First-principles data

When LaHfO in Pbcm is calculated with r2SCAN meta-GGA, the calculated density is 9.45 g/cm^3, the E$_{hull}$ (compound itself excluded from the hull) is 80 meV atom⁻¹, the atomization energy per atom is 6.34 eV/atom and the total DOS at the Fermi energy is 0.61 per eV per atom. When Rb$_{6}$Ba$_{2}$CaI$_{12}$ in R$\bar{3}$ is calculated with r2SCAN meta-GGA, the calculated density is 3.87 g/cm^3, the E$_{hull}$ (compound itself excluded from the hull) is 28 meV atom⁻¹ and the atomization energy per atom is 3.06 eV/atom. We ran r2SCAN meta-GGA on AgScMoO5 in C2/m and found that its ΔE$_{f}$ is -2.29 eV/atom. When Cu$_{2}$CdMn$_{3}$O$_{8}$ in P4$_{3}$32 is calculated with HSE06 hybrid DFT, the calculated smallest valence-to-conduction band separation at the same k-point is 1.17 eV.